ZrH16F32N16O48Xe15 (space group No. 8) was studied in r2SCAN+D4, where its formation energy equals -0.65 eV/atom.
the titanium carbosilicide MAX phase (10-10) surface was studied in r²SCAN, where its H adsorption energy (r2SCAN) equals -0.089 eV.
Within r²SCAN, Sc2Mg2Pd (space group I4/mmm) is found to have a volume per atom of 21.1 Å3/atom.
The (11-20) surface of HfZr3 (space group P63/mmc) was studied in r²SCAN, where its E_surf equals 1.82 J m-2.
Within r²SCAN, the (20-1) surface of Ag3AuCd (space group P21/m) is found to have an E_surf of 0.88 J m-2.
Within HSE, Be2ZnSe3 (space group No. 9) is found to have a theoretical minimum direct band gap of 3.82 eV, a theoretical band gap in the presence of spin-orbit coupling of 3.39 eV, a density of 4.69 g/cm³ and a decomposition energy (negative if stable) of 18 meV atom⁻¹.
Ga2MnCr3 (space group No. 123) was studied in r²SCAN, where its maximum magnetic moment on an individual atom equals 3.54 μ_B, its magnetization equals 0.97 T and its spin polarization ratio at the Fermi energy (absolute value) equals 23 %.
Within HSE, AlGa3P4 (space group No. 121) is found to have a volume per atom of 20.4 Å3/atom.
Within r²SCAN, the SnAg2Lu2 (001) surface (space group No. 127) is found to have an E_surf of 1.23 J m-2.
Within HSE06+D3, Hg2CdSe2S (space group Cmc21) is found to have a volume per atom of 26.9 Å3/atom.
Within r²SCAN, IrRuO4 (space group No. 65) is found to have a modulus of rigidity of 108 GPa and an elastic modulus (E) of 288 GPa.
Within r2SCAN+rVV10, Cu2HgSnSe3S (space group Cm) is found to have an equilibrium crystal shape (ECS) elongation of 1, a flatness of the Wulff polyhedron of 1.174, an average surface energy of the equilibrium crystal shape of 0.51 J m-2, a nanoparticle formation energy (size 5 nm) of -0.240 eV/atom and a sphericity of the Wulff shape of 0.94.
GaMn7Na32O32 (space group No. 1) was studied in r2SCAN+U, where its volume per atom equals 13.3 Å3/atom.
Within r²SCAN, the Pr3P2Se (10-12) surface (space group No. 164) (remark: on (10−12), N next to Pr, H to P and Pr) is found to have a ΔE‡_diss(NH3*, r²SCAN) of 1.27 eV, a r2SCAN NH3(g) dissociative chemisorption barrier of 0.40 eV, a r2SCAN energy of NH3 fragments coadsorbed on neighboring sites of 0.27 eV and an energy of the NH3 dissociation transition state with the r2SCAN functional of 0.401 eV.
In the lab, CuGaSe2 (I-42d) shows a band gap of 1.7 eV (chalcopyrite, 298 K). Within DD-r2SCANH with spin-orbit coupling, chalcopyrite CGSe (space group No. 122) is found to have a theoretical band gap of 1.27 eV.
WCa2SrN4 (space group No. 61) was studied in r²SCAN, where its formation energy equals -1.25 eV/atom.